{"formula": "cubic Ca₄P₆N₁₂Te", "sg": "#217", "xc": "the Bethe-Salpeter equation (on r2SCAN's bands)", "S1 exciton binding energy (BSE) [eV]": 0.990, "ΔEST [meV]": 333.0}